Q: What does HSE06 give for MgCoPb (P4/nmm)?
A: The lowest optical phonon at the zone centre (negative if imaginary) is 74.54 cm⁻¹.

Task: estimate the PBEsol result for BaSiOSe₂ (P2₁2₁2₁).
Answer: formation energy -1.87 eV per atom

Task: estimate the WC result for Cu5Ag4 (I4/m).
Answer: density of states within about 0.2 eV of the Fermi level 0.311 states/eV per atom

Task: estimate the MS-PBEl result for zinc-blende manganese telluride.
Answer: magnetic moment 2.50 μB per atom

Task: estimate the r²SCAN result for copper indium telluride (CuInTe₂) (Pmn2₁) (-1.5% biaxial strain parallel to (001)).
Answer: lattice constant a 4.359 Å, lattice constant b 8.738 Å, lattice constant c 6.321 Å, density 5.980 g/cm³, mean distance to the nearest neighbour 2.622 Å and shortest distance from Cu to its first shell of neighbours 2.564 Å
In the lab, unstrained CuInTe2 (chalcopyrite, I-42d) shows a density of 6.1 g/cm³.

Task: estimate the rev-vdW-DF2 result for GeIBr₂ (C2/m) (at a pressure of 3 GPa).
Answer: hole mass (harmonic mean over directions) 1.085 m_e

Task: estimate the PET-OMat-S (machine-learned potential) result for SrFeCr2O8 (P-3m1) (-1% uniaxial strain along [11-20]).
Answer: volume 15.2 Å³ per atom

Q: What does PBEsol+SOC give for Fe7Mn (Pmmm)?
A: The magnetic moment is 2.15 μB per atom.

Q: What does vdW-DF give for ReW₂S₆ (Cm)?
A: The density of states within about 0.2 eV of the Fermi level is 0.566 states/eV per atom.

Q: What does PBEsol give for Cs₂CuAuCl₂Br₄ (I4/mmm) (under uniaxial strain of -2% in the [100] direction) (remark: doubtful)?
A: The hole mass (harmonic mean over directions) is 0.284 m_e.

Q: What does PBEsol give for IrTaO₄ (P2/c)?
A: The electron effective mass is 0.64 electron masses.

Q: What does MACE-MPA-0 (machine-learned potential) give for Fe2Pt2Ni3 (Cmmm)?
A: The volume is 12.9 Å³ per atom.